First-principles data

- Heusler MgPd2Sb, (110) face: BEEF-vdW, on RPBE's structures energy of adsorption Ead of oxygen at the BEEF-vdW level 0.49 eV, ΔE_CO* (BEEF-vdW) -0.57 eV, BEEF-vdW adsorption energy difference E_ads(O) − E_ads(CO) 1.06 eV